{"compound": "N on O's site in amorphous InGaZnO4 of low density (5.53 g/cm³)", "system": "mean over sites", "method": "r2SCAN", "remark": "a learned potential made the glass; not checked against measurements, and a related check on crystals missed", "trap level E_t − E_v (+/-) [eV]": 0.66}
{"compound": "monoclinic ZrO2", "system": "pair made of a substitutional Cl impurity at the O site and a substitutional F impurity at the O site (Cl(O)–F(O)), ground-state configuration in each charge state", "method": "HSE06", "remark": "not checked against measurements", "trap level E_t − E_v (+/0) [eV]": 4.92, "rate of change with pressure of E_T − E_V for the (+1/0) level [meV/GPa]": 2, "pressure derivative of the (+1/0) level depth below the conduction-band minimum [meV/GPa]": -5}
{"compound": "P_Se point defect in suspended monolayer 1T-PtSe2", "method": "r²SCAN+rVV10", "remark": "such values missed their lab check", "trap level E_t − E_v (+/0) [eV]": 0.02, "trap depth E_c − E_t (+/0) [eV]": 1.55, "(+1/0) charge transition level relative to the vacuum level [eV]": -5.93, "trap level E_t − E_v (0/-) [eV]": 1.04, "trap depth E_c − E_t (0/-) [eV]": 0.53, "(0/-1) charge transition level relative to the vacuum level [eV]": -4.91}
{"compound": "monoclinic HfO2", "space_group": "P21/c", "system": "vacancy of O next to a vacancy of O, in its lowest form at each charge", "method": "HSE06", "remark": "its two charges lie on unlike sites or axes; not checked against measurements", "trap level E_t − E_v (+/0) [eV]": 4.13, "rate of change with pressure of E_T − E_V for the (+1/0) level [meV/GPa]": 4, "pressure derivative of the (+1/0) level depth below the conduction-band minimum [meV/GPa]": -4}
{"compound": "an adatom of Mo on free-standing monolayer 2H-WS2", "method": "dielectric-dependent range-separated hybrid r²SCAN", "remark": "the same atoms are lower as another defect; such values missed their lab check", "trap level E_t − E_v (+/0) [eV]": 1.60, "trap depth E_c − E_t (+/0) [eV]": 1.32, "(+1/0) charge transition level relative to the vacuum level [eV]": -4.83}
{"compound": "2H-WSe2", "system": "substitutional Ru impurity at the W site (Ru(W))", "method": "HSE06", "remark": "less sure for a partly filled d or f shell; a lower state may be missing", "trap level E_t − E_v (0/-) [eV]": 1.31, "trap depth E_c − E_t (0/-) [eV]": 0.20}
{"compound": "4H-SiC", "system": "Ni interstitial (Ni(i)), ground-state configuration in each charge state", "method": "r2SCAN", "remark": "one charge would lose its carrier to a band; not checked against measurements", "trap level E_t − E_v (2+/+) [eV]": -0.18, "rate of change with pressure of E_T − E_V for the (+2/+1) level [meV/GPa]": 8, "pressure derivative of the (+2/+1) level depth below the conduction-band minimum [meV/GPa]": -6}
{"compound": "InSb", "system": "substitutional As impurity at the In site (As(In))", "method": "DD-RSH-CAM", "remark": "an unsure finite-size correction; a lower state may be missing; spin-orbit coupling matters here, and is left out; this method missed its lab check", "trap level E_t − E_v (+/0) [eV]": 0.34, "trap depth E_c − E_t (+/0) [eV]": 0.10}
{"compound": "rhombohedral YOF", "system": "C interstitial (C(i))", "method": "HSE06", "remark": "a lower state may be missing; the host's gap may be too narrow; this method missed its lab check", "trap level E_t − E_v (4+/2+) [eV]": 2.87, "trap depth E_c − E_t (4+/2+) [eV]": 3.76, "trap level E_t − E_v (2+/+) [eV]": 3.32, "trap depth E_c − E_t (2+/+) [eV]": 3.30, "trap level E_t − E_v (+/0) [eV]": 4.05, "trap depth E_c − E_t (+/0) [eV]": 2.58}
{"compound": "B-Nb2O5", "space_group": "C2/c", "system": "interstitial As", "method": "HSE06", "remark": "a lower state may be missing; an unsure finite-size correction; the host's gap is unsure; this method missed its lab check", "trap level E_t − E_v (5+/3+) [eV]": 2.84, "trap depth E_c − E_t (5+/3+) [eV]": 1.33}
{"compound": "LiNbO3-type LiTaO3", "system": "substitutional Zr impurity at the Ta site (Zr(Ta))", "method": "DD-RSH-CAM", "remark": "less sure for a partly filled d or f shell; this method missed its lab check", "trap level E_t − E_v (3+/-) [eV]": 1.91, "trap depth E_c − E_t (3+/-) [eV]": 4.71}
{"compound": "InP", "system": "vacant P site (Vac(P)), spin-polarized, total moment 1 μB at charge state +2 and 0 μB at charge state +1", "method": "r2SCAN", "remark": "one charge is never the lowest (negative U); one charge would lose its carrier to a band; this method missed its lab check", "trap level E_t − E_v (2+/+) [eV]": -0.20, "trap depth E_c − E_t (2+/+) [eV]": 1.23}